Simulation summary

## a-Y$_2$O$_3$, reaction Y-O + NH3 → Y-NH2 + H-O of one molecule with one Y-O bond, reaction product at a typical 2.21 Å bond, attacked Y 6-fold coordinated by O, leaving O bound to 4 Y at 94°, 106° and 132° to the bond
r2SCAN+rVV10 results
remark: a learned potential made the glass; other bonds change too; the attacked bond doesn't fully break
Y–O distance (attacked atom to leaving atom): 2.45 Å
distance between the attacked Y and the N of the molecule: 2.50 Å
interatomic distance between the reacting molecule's N and the migrating H: 3.62 Å
distance between the leaving O and the transferred H: 0.99 Å